Calculated properties

CsK2Br3 (space group Immm), (010) surface, 6.9 Å film; PBEsol+D3(BJ); ionization energy: 5.81 eV
tetragonal LiCsCl₂ (space group P4/nmm, No. 129), (001)-oriented surface, 9.4 Å thick film; HISS; ionization energy: 7.27 eV
monoclinic InHBr (space group C2/m, No. 12), (001)-oriented surface, 8.9 Å thick film; HSE03; ionization energy: 5.61 eV
orthorhombic CdBeSe₂ (space group Pna2₁, No. 33), (100)-oriented surface, 16.8 Å thick film; HSE06; ionization energy: 6.38 eV